Computed values

An ultrathin sheet of Br2 Ge3 N2 Sn1 was studied in DFT (PBE), where its mean distance to the nearest neighbour equals 2.206 Å, its height between the outermost atoms equals 8.065 Å, its lattice constant a equals 3.565 Å, its lattice constant b equals 4.476 Å, its mean distance from Sn to its nearest neighbour equals 2.225 Å and its mean distance from Ge to its nearest neighbour equals 2.016 Å.

An ultrathin sheet of Ga8 S4 Se1 Te3 was studied in vdW-DF (remark: doubtful), where its ionization energy equals 5.5 eV.

Within PET-OMat-S (machine-learned potential), Va<sub>Ti</sub>[0] in Si2 Ti1 Zr1 (Pmn2<sub>1</sub>, no. 31) (32-atom cell, from the pure elements) is found to have a formation energy of 3.0 eV.

Sb<sub>Mo</sub> in Mo1 N2 V1 (P-6m2, no. 187) (1 in 8) was studied in DFT (PBEsol), where its substitution energy equals 5.7 eV.